Calculated properties

Nb2MoWSe8 [Pm] was studied in r2SCAN+D3(BJ), where its average volume per atom equals 21.1 Å³/atom.
the YScSb2(10-10) surface [P-3m1] (14.5 Å slab) was studied in r2SCAN+SOC, where its DOS within ~0.2 eV of E_F equals 0.122 states/eV per atom.
Within HSE12s, a neutral selenium vacancy (Vac_Se) (site 2 of 4) in WVS2Se2 [P1] (24-site supercell) is found to have a DOS within ~0.4 eV of E_F of 0.283 states/eV per atom.
zinc metastannate [R-3c] was studied in MACE-MPA-0 (machine-learned potential), where its bulk modulus equals 167 GPa.